First-principles data

When a Si atom (in Cl5Si2; bonded to 3 Cl and Si) of reacted Si2Cl6 (split into Cl5Si2 (on Ge) and Cl (on Ge)) on bare Ge(100) in the p(2×2) buckled-dimer reconstruction (coverage 0.78 per nm²) is calculated with r²SCAN ΔSCF on r²SCAN+rVV10 geometries (remark: its lab check passed, but had no case like this; other products may be lower), the core-level Si 2p3/2 binding energy (from the vacuum level of the adsorbate-free surface, calibrated to one measured line) is 107.58 eV.